Calculated properties

Q: What does r²SCAN give for an In atom (bonded to 5 O at 2.09 to 2.17 Å) in amorphous InGaZnO4 of low density (5.24 g/cm³) (defect-free, quenched sample 6) (remark: such values missed their lab check, which had only other elements; a learned potential made the glass)?
A: The quadrupole coupling constant C_Q of ¹¹⁵In is -124 MHz and the quadrupolar asymmetry is 0.87.

Task: estimate the HSE06 on r2SCAN geometries result for an In atom (bonded to 6 O at 2.12 to 2.25 Å) in amorphous multicomponent oxide with In, Ga and Zn cations in a mole ratio of 4:1:1 (undefected host, quenched structure no. 4) (remark: such values missed their lab check, which had only other elements; a learned potential made the glass).
Answer: quadrupole coupling constant C_Q of ¹¹⁵In 113 MHz

Task: estimate the HSE06 on r2SCAN geometries result for an In atom (bonded to 6 O at 2.13 to 2.38 Å) in amorphous multicomponent oxide with In, Ga and Zn cations in a mole ratio of 3:1:2 (undefected host, quenched structure no. 3) (remark: such values missed their lab check, which had only other elements; a learned potential made the glass).
Answer: quadrupole coupling constant C_Q of ¹¹⁵In -105 MHz

Task: estimate the r²SCAN result for an In atom (bonded to 5 O; to 6 O without the defect; 2.69 Å from the defect) at an O vacancy (charge 0; the missing O was bonded to 1 In, 1 Ga and 2 Zn; nearest metals Ga at 1.5 Å, Zn at 1.5 Å, Zn at 2.3 Å, In at 2.7 Å and Ga at 3.4 Å) in amorphous multicomponent oxide with In, Ga and Zn cations in a mole ratio of 1:3:2 (remark: such values missed their lab check, which had only other elements; a learned potential made the glass).
Answer: quadrupole coupling constant C_Q of ¹¹⁵In 311 MHz and quadrupolar asymmetry 0.53

Q: What does HSE06 on r2SCAN geometries give for an In atom (with a share of the trapped electrons; neighbours O at 2.11, 2.15 and 2.20 Å; nearest metal Ga at 2.62 Å; 1.71 Å from the defect) at an O vacancy (charge 0; the missing O was bonded to 2 In and 1 Ga; nearest metals Ga at 1.5 Å, In at 1.7 Å, In at 2.7 Å, Ga at 3.1 Å and Ga at 3.2 Å) in amorphous oxide of In and Ga in the atomic ratio 1:1 (remark: such values missed their lab check, which had only other elements; a learned potential made the glass)?
A: The quadrupole coupling constant C_Q of ¹¹⁵In is -306 MHz and the quadrupolar asymmetry is 0.31.

Q: What does r²SCAN give for an In atom (bonded to 5 O; 3.36 Å from the defect) at interstitial H (charge +1; as a hydroxyl; nearest metals Zn at 2.3 Å, Zn at 2.6 Å, Zn at 2.7 Å, In at 2.8 Å and In at 2.8 Å) in amorphous multicomponent oxide with In, Ga and Zn cations in a mole ratio of 4:2:3 (remark: such values missed their lab check, which had only other elements; a learned potential made the glass; the sign means little, as η is near 1)?
A: The quadrupole coupling constant C_Q of ¹¹⁵In is 194 MHz and the quadrupolar asymmetry is 0.93.

Task: estimate the HSE06 on r2SCAN geometries result for an In atom (bonded to 5 O; to 6 O without the defect; 3.67 Å from the defect) at an O vacancy holding two H (charge 0; as two H on metals; the missing O was bonded to 1 In, 1 Ga and 2 Zn; nearest metals Ga at 1.8 Å, Zn at 1.8 Å, Zn at 2.5 Å, In at 2.9 Å and Zn at 3.5 Å) in amorphous In-Ga-Zn oxide (In:Ga:Zn = 1:3:6) (remark: such values missed their lab check, which had only other elements; a learned potential made the glass; includes a lasting rearrangement of the glass).
Answer: quadrupole coupling constant C_Q of ¹¹⁵In 267 MHz

Task: estimate the HSE06 on r2SCAN geometries result for an In atom (bonded to 6 O; 3.56 Å from the defect) at an O vacancy holding one H (charge -1; as H on metal; the missing O was bonded to 3 In and 1 Zn; nearest metals Zn at 1.9 Å, In at 2.2 Å, In at 2.6 Å, In at 3.1 Å and Zn at 3.7 Å) in amorphous multicomponent oxide with In, Ga and Zn cations in a mole ratio of 1:1:2 (remark: such values missed their lab check, which had only other elements; a learned potential made the glass; metals trap two of the electrons, and in HSE06 such forms are almost never as stable as charge +1; includes a lasting rearrangement of the glass).
Answer: quadrupole coupling constant C_Q of ¹¹⁵In 134 MHz